Within HSE06, the (101) chalcopyrite As2MgSn surface (space group I-42d, No. 122) (terminated by half a plane of As over Mg, As and Sn, from the bulk band edges) is found to have an electron affinity of 3.62 eV.

the (11-20) BaO4SiZn surface (space group P63, No. 173) (terminated by half a plane of Ba over O, from the bulk band edges) was studied in r2SCAN, where its electron affinity equals 0.86 eV.